Simulation summary

crystal, symmetry, case, functional, remark, result
zirconium disilicide, "Cmcm, No. 63", interstitial He (Heᵢ) diffusion, RPBE on rescaled r2SCAN geometries, not checked against measurements; reaching this path from the most stable site may cost more, migration barrier for diffusion in three dimensions (without zero-point energy) 1.88 eV; migration barrier for diffusion in three dimensions (with zero-point energy from r2SCAN) 1.85 eV
RuTi, Pm-3m, F migration by the interstitial mechanism, r2SCAN+rVV10 on rescaled r2SCAN geometries, not checked against measurements, migration barrier for diffusion in three dimensions (without zero-point energy) 0.67 eV; migration barrier for diffusion in three dimensions (with zero-point energy from r2SCAN) 0.66 eV
iridium monosilicide, "Pnma, No. 62", "interstitial S (Sᵢ) diffusion, S kicks out Si and takes its lattice site en route", DFT (r2SCAN), not checked against measurements, migration barrier for diffusion in three dimensions (without zero-point energy) 1.89 eV; migration barrier for diffusion in three dimensions (with zero-point energy) 1.86 eV
NiSi, Pnma, "P migration by the interstitial mechanism, at rest P takes a site of Si and pushes that atom out", DFT (r2SCAN), "not checked against measurements; the lowest interstitial has a host atom off its site, which may take a high barrier to reach; in the undisturbed crystal it would dissolve less, bind to vacancies much more strongly and perhaps move faster; reaching this path from the most stable site may cost more", migration barrier for diffusion in three dimensions (without zero-point energy) 1.88 eV; migration barrier for diffusion in three dimensions (with zero-point energy) 1.87 eV
pentatitanium trisilicide, "P6₃/mcm, No. 193", interstitial F (Fᵢ) diffusion, DFT (r2SCAN), not checked against measurements, migration barrier for diffusion in three dimensions (without zero-point energy) 4.44 eV; migration barrier for diffusion in three dimensions (with zero-point energy) 4.44 eV
NbSi2, P6222, H migration by the interstitial mechanism, RPBE on rescaled r2SCAN geometries, not checked against measurements, migration barrier for diffusion in three dimensions (without zero-point energy) 0.49 eV; migration barrier for diffusion in three dimensions (with zero-point energy from r2SCAN) 0.46 eV
AlTiN₂, "I4₁/amd, No. 141", "interstitial P (Pᵢ) diffusion, host N pushed off its site and replaced by P in the relaxed initial state", PBEsol on rescaled r2SCAN geometries, "not checked against measurements; the small cell strains the interstitial, raising its energy; the small cell strains the saddle, raising its energy", migration barrier for diffusion in three dimensions (without zero-point energy) 2.03 eV; migration barrier for diffusion in three dimensions (with zero-point energy from r2SCAN) 2.01 eV